Computed values

Si, H interstitial next to Sn on a lattice site (H(i)–Sn(Si)), charge 0, spin 1/2, about C3v symmetry, nucleus: Si with 3 Si at 2.34 to 2.35 Å and 1 Sn at 2.55 Å, 2.55 Å from the atom with the most spin, mean of 3 alike by DD-PBE0 on HSE06 geometries (remark: this charge is never the stable one; sensitive to the k-mesh) => spin-up minus spin-down electron count in the atom's Voronoi cell 0.034 electrons